Y3O3Te (R-3) by r²SCAN -> Vzz at the Te nucleus 10.1 ×10²¹ V/m², EFG asymmetry parameter η at the Te site 0.00
Y2MgGeO6 (R-3) by r²SCAN -> Vzz at the Ge nucleus 0.38 ×10²¹ V/m², EFG asymmetry parameter η at the Ge site 0.00, Ge quadrupolar coupling magnitude 1.80 MHz, highest ν_NQR(Ge) 0.300 MHz, Vzz at the O nucleus 4.78 ×10²¹ V/m², EFG asymmetry parameter η at the O site 0.60
YMg6Cu6 (Immm) by r²SCAN -> Vzz at the Y nucleus -1.55 ×10²¹ V/m², EFG asymmetry parameter η at the Y site 0.78
C2H7BaO8P (P2_1/c) by r2SCAN+rVV10 -> Vzz at the Ba nucleus -5.10 ×10²¹ V/m², EFG asymmetry parameter η at the Ba site 0.70, Ba quadrupolar coupling magnitude 29.1 MHz, highest ν_NQR(Ba) 15.7 MHz, Vzz at the P nucleus 3.70 ×10²¹ V/m², EFG asymmetry parameter η at the P site 0.67
SrY3In4 (P4/mmm) by r²SCAN -> Vzz at the Sr nucleus -0.11 ×10²¹ V/m², EFG asymmetry parameter η at the Sr site 0.00, Sr quadrupolar coupling magnitude 0.815 MHz, highest ν_NQR(Sr) 0.136 MHz, Vzz at the In nucleus -0.98 ×10²¹ V/m², EFG asymmetry parameter η at the In site 0.89
Ni6OF11 (Cm) by r2SCAN+U -> Vzz at the O nucleus 16.8 ×10²¹ V/m², EFG asymmetry parameter η at the O site 0.13, O quadrupolar coupling magnitude 10.4 MHz, highest ν_NQR(O) 3.11 MHz
K2AtCl (R-3m) by r2SCAN+rVV10 -> Vzz at the Cl nucleus -1.44 ×10²¹ V/m², EFG asymmetry parameter η at the Cl site 0.00, Cl quadrupolar coupling magnitude 2.84 MHz, highest ν_NQR(Cl) 1.42 MHz
TiMn2 (P6_3/mmc) by r²SCAN -> Vzz at the Ti nucleus -1.01 ×10²¹ V/m², EFG asymmetry parameter η at the Ti site 0.72, Ti quadrupolar coupling magnitude 6.03 MHz, highest ν_NQR(Ti) 1.22 MHz